Computed values

Crystal, Case, Functional, Remark, Lower principal in-plane strain from the bulk's lattice (positive if tensile) [%], Higher principal in-plane strain from the bulk's lattice (positive if tensile) [%], Energy gained by relaxing the in-plane lattice [meV per cation]
a free-standing (100) film of 8 cation layers cut from tetragonal (P42/nmc) Hf0.5Zr0.5O2, "indexed on a 3.6 × 3.6 × 5.2 Å cell, Hf and Zr in alternate planes, in-plane lattice relaxed, with areas as cut, bare", r²SCAN+rVV10, "not checked against measurements; the film left that phase as it relaxed, and what it became depends on the search", -5.58, 4.08, 126.7
free-standing (101) slab of tetragonal (P42/nmc) HfO2 with 8 cation layers, "indexed with a = 3.6 Å, b = 3.6 Å, c = 5.2 Å, slab cell relaxed in plane, per-area values normalized to the as-cut area, no adsorbates", r²SCAN+rVV10, "not checked against measurements; the film left that phase as it relaxed, and what it became depends on the search", -8.68, -4.92, 89.5